Compound & Symmetry & Method & Result \\
\hline
tetragonal LaSn2 & I41/amd & LDA & formation enthalpy -0.56 eV atom⁻¹ \\
cubic ZrTiMoCu & F-43m & r²SCAN+D3(BJ)-ATM & DOS within ~0.2 eV of EF 0.732 states/eV per atom; mean Fermi speed 3.846 10⁵ m/s; directionally averaged bare plasma frequency 4.545 eV; ρ × λ (directional average) 10.08 10⁻¹⁶ Ω m² \\